According to DFT (r2SCAN), KMg₃AlSi₃O₁₀(OH)₂ (P1, no. 1) has a density of 2.77 g/cm3, an energy above the convex hull of competing phases of -10 meV atom⁻¹ and an E_coh per atom of 5.64 eV per atom. Experimentally, KMg3AlSi3O10(OH)2 (phlogopite, C2/m) has a density of 2.8 g/cm³ (average, natural mica).
According to DFT (r2SCAN), anti-ThCr2Si2-type La₂BiO₂ has a density of 7.28 g/cm3, an energy above the convex hull of competing phases of -101 meV atom⁻¹, an E_coh per atom of 6.09 eV per atom and a D(E_F) of 0.15 per eV per atom.
According to r2SCAN+rVV10, Ta8WOsSb2 (Pmm2) has a density of 16.30 g/cm3, an energy above the convex hull of competing phases of 89 meV atom⁻¹, an E_coh per atom of 7.61 eV per atom and a D(E_F) of 0.60 per eV per atom.
At the r2SCAN+rVV10 level, delafossite AuAlO₂ (R3̄m, no. 166) shows a density of 9.63 g/cm3, an energy above the convex hull of competing phases of 19 meV atom⁻¹ and an E_coh per atom of 5.44 eV per atom.
According to r2SCAN+rVV10, Li₂CuP (F4̄3m, no. 216) has a density of 3.84 g/cm3, an energy above the convex hull of competing phases of 70 meV atom⁻¹ and an E_coh per atom of 3.28 eV per atom.
According to DFT (r2SCAN), NbBSe (P3̄m1, no. 164) has a density of 6.38 g/cm3, an energy above the convex hull of competing phases of -30 meV atom⁻¹, an E_coh per atom of 5.95 eV per atom and a D(E_F) of 0.20 per eV per atom.
According to DFT (r2SCAN), LiLu₂Mg₂AsS₄ (C2/m, no. 12) has a density of 5.12 g/cm3, an energy above the convex hull of competing phases of 63 meV atom⁻¹ and an E_coh per atom of 4.62 eV per atom.
At the r2SCAN+rVV10 level, MoSeS (P3̄m1, no. 164) shows a density of 5.92 g/cm3, an energy above the convex hull of competing phases of 13 meV atom⁻¹ and an E_coh per atom of 4.77 eV per atom.
At the DFT (r2SCAN) level, NaCuB₃Se (I4/mmm, no. 139) shows a density of 4.11 g/cm3, an energy above the convex hull of competing phases of 100 meV atom⁻¹ and an E_coh per atom of 4.63 eV per atom.
At the DFT (r2SCAN) level, AlBN₂ (I4̄2d, no. 122) shows a density of 3.43 g/cm3, an energy above the convex hull of competing phases of 282 meV atom⁻¹ and an E_coh per atom of 6.06 eV per atom.
At the DFT (r2SCAN) level, Sc₄HfN₅ (I4/m, no. 87) shows a density of 6.25 g/cm3, an energy above the convex hull of competing phases of -1 meV atom⁻¹, an E_coh per atom of 6.84 eV per atom and a D(E_F) of 0.14 per eV per atom.
According to DFT (r2SCAN), Sr₂CdH₄F₂ (I4/mmm, no. 139) has a density of 4.53 g/cm3, an energy above the convex hull of competing phases of 86 meV atom⁻¹ and an E_coh per atom of 3.30 eV per atom.
At the DFT (r2SCAN) level, YScO₄H₂ (R3̄m, no. 166) shows a density of 3.74 g/cm3, an energy above the convex hull of competing phases of 136 meV atom⁻¹ and an E_coh per atom of 5.72 eV per atom.
At the r2SCAN+rVV10 level, MgZrTe₂IBr (P3m1, no. 156) shows a density of 5.14 g/cm3, an energy above the convex hull of competing phases of 20 meV atom⁻¹, an E_coh per atom of 3.86 eV per atom and a D(E_F) of 0.10 per eV per atom.
At the DFT (r2SCAN) level, rock-salt MgS (Fm-3m) shows a density of 2.67 g/cm3, an energy above the convex hull of competing phases of -843 meV atom⁻¹ and an E_coh per atom of 4.00 eV per atom. In the lab, it shows a density of 2.68 g/cm³ (pycnometry) and a cohesive energy of 185 kcal/mol, or 4.01 eV per atom (six-coordinate structure).
According to OFR2, Cu₁₃Al₂SnS₁₆ (I4̄2m, no. 121) has a density of 4.41 g/cm3 and a D(E_F) of 0.75 per eV per atom.
According to r2SCAN+rVV10, Li₂Zr₂Rh₂TlSb (I4̄2d, no. 122) has a density of 9.06 g/cm3, an energy above the convex hull of competing phases of 53 meV atom⁻¹ and an E_coh per atom of 4.70 eV per atom.
At the DFT (r2SCAN) level, Zr₂BAs (P6₃/mmc, no. 194) shows a density of 6.34 g/cm3, an energy above the convex hull of competing phases of 159 meV atom⁻¹, an E_coh per atom of 6.10 eV per atom and a D(E_F) of 0.27 per eV per atom.
At the r2SCAN+U level, CdV2O6 (Pbcn) shows a density of 5.17 g/cm3 and an energy above the convex hull of competing phases of 21 meV atom⁻¹. Experimentally, CdV2O6 (C2/m) has a density of 4280 kg/m³.
According to DFT (r2SCAN), LiAlC (F4̄3m, no. 216) has a density of 2.60 g/cm3, an energy above the convex hull of competing phases of 30 meV atom⁻¹ and an E_coh per atom of 4.46 eV per atom.
At the DFT (r2SCAN) level, ordered Ta₀.₇₅Nb₀.₂₅ (Pm3̄n, no. 223) shows a density of 14.25 g/cm3, an energy above the convex hull of competing phases of 79 meV atom⁻¹, an E_coh per atom of 7.50 eV per atom and a D(E_F) of 0.83 per eV per atom.
According to DFT (r2SCAN), Ba₂LaPN₄ (P2₁/m, no. 11) has a density of 5.50 g/cm3, an energy above the convex hull of competing phases of 9 meV atom⁻¹ and an E_coh per atom of 5.03 eV per atom.
At the DFT (r2SCAN) level, Ag3Zn2In (P-3m1) shows a density of 9.28 g/cm3, an energy above the convex hull of competing phases of 58 meV atom⁻¹, an E_coh per atom of 2.32 eV per atom and a D(E_F) of 0.21 per eV per atom.
According to r2SCAN+D4, SbSe (P-3m1) has a density of 5.90 g/cm3, an energy above the convex hull of competing phases of 23 meV atom⁻¹ and a D(E_F) of 0.03 per eV per atom.
According to r2SCAN+rVV10, YZrN2 (P63/mmc) has a density of 6.59 g/cm3, an energy above the convex hull of competing phases of 88 meV atom⁻¹, an E_coh per atom of 6.95 eV per atom and a D(E_F) of 0.29 per eV per atom.
At the r2SCAN+U level, KGa₂VO₆ (I4₁/a, no. 88) shows a density of 3.24 g/cm3 and an energy above the convex hull of competing phases of 67 meV atom⁻¹.
At the DFT (r2SCAN) level, Ge4CO6 (F-43m) shows a density of 3.99 g/cm3, an energy above the convex hull of competing phases of 206 meV atom⁻¹ and an E_coh per atom of 4.93 eV per atom.
According to r2SCAN+rVV10, BaSrMg2Zn2P4 (P21/m) has a density of 4.02 g/cm3, an energy above the convex hull of competing phases of 77 meV atom⁻¹ and an E_coh per atom of 3.46 eV per atom.
At the DFT (r2SCAN) level, AgInGa (Fmmm) shows a density of 7.95 g/cm3, an energy above the convex hull of competing phases of 99 meV atom⁻¹, an E_coh per atom of 2.64 eV per atom and a D(E_F) of 0.38 per eV per atom.
At the DFT (r2SCAN) level, calcite-type TiBO₃ (R3̄c, no. 167) shows a density of 3.77 g/cm3, an energy above the convex hull of competing phases of 26 meV atom⁻¹ and an E_coh per atom of 6.74 eV per atom.
According to DFT (r2SCAN), Sc₂Te (Pnma, no. 62) has a density of 5.08 g/cm3, an energy above the convex hull of competing phases of -7 meV atom⁻¹, an E_coh per atom of 4.37 eV per atom and a D(E_F) of 0.80 per eV per atom.
According to DFT (r2SCAN), SrAu₂Al (Pnma, no. 62) has a density of 9.48 g/cm3, an energy above the convex hull of competing phases of 45 meV atom⁻¹, an E_coh per atom of 3.77 eV per atom and a D(E_F) of 0.28 per eV per atom.